SnAgCl₃ (R3̄, No. 148) | GGA-PBEsol | calculated band-gap energy 2.30 eV
SrHN (Cmcm, No. 63), (001) face, 13.6 Å film | LDA | ionization energy 2.99 eV
Sc4CNO2 (I4/mmm), neutral Sc vacancy (next to 2 C, 2 N and 2 O), 40-atom cell, from the pure elements | r²SCAN-L (remark: doubtful: it includes the strain energy of another functional's geometry) | formation energy E_f 4.92 eV
In₂AgNiPd (P3m1, No. 156), Zn substituting for Pd (next to 6 Ag, 2 In and 3 Ni), 1 in 6 | r²SCAN | unit-cell edge length a 4.415 Å | unit-cell parameter c 10.84 Å | average distance from the impurity site to the 11 nearest atoms 2.781 Å | change in cell volume per atom -0.305 %
Zn₂NiCo (Fm3̄m, No. 225), (110) face, 8.0 Å film | r²SCAN (remark: doubtful: it includes the strain energy of another functional's geometry) | γ_surf 1.48 J/m²
GaAl2BAs4 (R3m), neutral Al-on-As antisite (next to 1 Al and 3 B), 32-atom cell, from the pure elements | MACE-MPA-0 (machine-learned potential) | formation energy E_f 0.54 eV
AlGa₂ScN₄ (Pm, No. 6) | GW (G0W0@PBE) | calculated band-gap energy 3.91 eV
In₅Cu₂Au₂Ni₆ (P3m1, No. 156), Co substituting for Ni (site 2 of 6), 1 in 18 | GGA-PBEsol | mean density of states in a window of roughly ±0.4 eV centred on EF 0.623 states/eV per atom | spin polarization near the Fermi level -7.97 % | net spin magnetic moment per cell 1.081 μ_B | maximum atom-resolved spin moment 1.087 μ_B
Ga₄CaSrO₈ (Imm2, No. 44), neutral interstitial Sr, 28-atom cell, from the pure elements | HSE | formation energy E_f -0.05 eV
IrNaRb₂Cl₆ (P3̄m1, No. 164) | PET-OMAD-S+D3(BJ) (machine-learned potential) | formation energy from the elements -1.50 eV per atom
ZnMg₅GeO₈ (Immm, No. 71) | PBE0 | calculated band-gap energy 6.07 eV
Sn₂Si₅ (C2/m, No. 12), (001) face, 9.2 Å film, hydrogen-capped | HSE | calculated band-gap energy 1.16 eV